A pair made of an As vacancy defect and an interstitial H atom (v_{As}–H_{i}) in zinc-blende gallium arsenide (F-43m) (total magnetization 0 μB (charge 0) and 1 μB (charge -1), defect in a metastable atomic configuration at charges 0 and -1) was studied in HISS (remark: one charge is never the lowest (negative U); such values missed their lab check), where its relaxation energy (charge 0, from the geometry of charge -1) equals 0.45 eV, its Huang Rhys factor (charge 0, from the geometry of charge -1) equals 34, its effective phonon energy (charge 0, along the 0/-1 configuration coordinate) equals 13 meV, its effective phonon energy (charge -1, along the 0/-1 configuration coordinate) equals 14 meV and its emission width at 0 K (hole capture at charge -1) equals 0.16 eV. Within HISS, an interstitial Ag atom (Ag_{i}) in α-alumina (R-3c) (total magnetic moment 2 μB for q = +3 and 1 μB for q = +2) (remark: the same atoms are lower as another defect; such values missed their lab check) is found to have a relaxation energy (charge +3, from the geometry of charge +2) of 1.23 eV, a Huang Rhys factor (charge +3, from the geometry of charge +2) of 17, an effective phonon energy (charge +3, along the +3/+2 configuration coordinate) of 63 meV, a relaxation energy (charge +2, from the geometry of charge +3) of 1.33 eV, a Huang Rhys factor (charge +2, from the geometry of charge +3) of 18 and an effective phonon energy (charge +2, along the +3/+2 configuration coordinate) of 65 meV. Within hybrid DFT (HSE06), Cl on C's site in 3C-SiC (F-43m) (net spin 0 μB at charge +3 and 1 μB at charge +2) (remark: such values missed their lab check) is found to have a relaxation energy (charge +3, from the geometry of charge +2) of 0.13 eV, a Huang Rhys factor (charge +3, from the geometry of charge +2) of 1.4, an effective phonon energy (charge +3, along the +3/+2 configuration coordinate) of 71 meV, a relaxation energy (charge +2, from the geometry of charge +3) of 0.13 eV, a Huang Rhys factor (charge +2, from the geometry of charge +3) of 1.4 and an effective phonon energy (charge +2, along the +3/+2 configuration coordinate) of 69 meV. A pair made of P substituting for Si and P substituting for Si (P_{Si}–P_{Si}) in β-silicon nitride (total magnetic moment 0 μB for q = 0 and 1 μB for q = -1) was studied in HISS (remark: it has rearranged away from the named sites; one charge is never the lowest (negative U); from an extrapolated curve; such values missed their lab check), where its relaxation energy (charge -1, from the geometry of charge 0) equals 1.84 eV and its Huang Rhys factor (charge -1, from the geometry of charge 0) equals 45. A pair made of Ca substituting for Hf and an interstitial F atom (Ca_{Hf}–F_{i}) in monoclinic hafnium oxide (P21/c) (spin magnetic moments of 1 and 0 μB in charge states -2 and -3, respectively, metastable in charge state -2) was studied in HISS (remark: one charge is never the lowest (negative U); such values missed their lab check), where its relaxation energy (charge -2, from the geometry of charge -3) equals 1.65 eV, its Huang Rhys factor (charge -2, from the geometry of charge -3) equals 47, its effective phonon energy (charge -2, along the -2/-3 configuration coordinate) equals 31 meV, its relaxation energy (charge -3, from the geometry of charge -2) equals 1.83 eV, its Huang Rhys factor (charge -3, from the geometry of charge -2) equals 51 and its effective phonon energy (charge -3, along the -2/-3 configuration coordinate) equals 33 meV. F on O's site next to interstitial F in InGaZnO4 (P2/m) (with its cations ordered, on the O site with 2 Ga + 2 Zn neighbours at a mean 1.99 Å, net spin 1 μB at charge +1 and 0 μB at charge 0) was studied in DFT (r2SCAN) (remark: one charge would lose its carrier to a band; from an extrapolated curve; such values missed their lab check), where its relaxation energy (charge +1, from the geometry of charge 0) equals 0.32 eV and its Huang Rhys factor (charge +1, from the geometry of charge 0) equals 8.5. A pair made of a substitutional Ge impurity and an interstitial C atom (Ge_{Si}–C_{i}) in diamond cubic silicon (Fd-3m) (total magnetic moment 1 μB for q = +1 and 0 μB for q = 0) was studied in DD-r2SCAN (remark: such values missed their lab check), where its relaxation energy (charge +1, from the geometry of charge 0) equals 0.10 eV, its Huang Rhys factor (charge +1, from the geometry of charge 0) equals 3.1, its effective phonon energy (charge +1, along the +1/0 configuration coordinate) equals 33 meV, its relaxation energy (charge 0, from the geometry of charge +1) equals 0.11 eV, its Huang Rhys factor (charge 0, from the geometry of charge +1) equals 3.1 and its effective phonon energy (charge 0, along the +1/0 configuration coordinate) equals 34 meV. Within DFT (r2SCAN), a pair made of F substituting for O and an interstitial H atom (F_{O}–H_{i}) in alpha-quartz silica (total magnetic moment 1 μB for q = +1 and 0 μB for q = 0) (remark: one charge is never the lowest (negative U); such values missed their lab check) is found to have a relaxation energy (charge 0, from the geometry of charge +1) of 3.79 eV.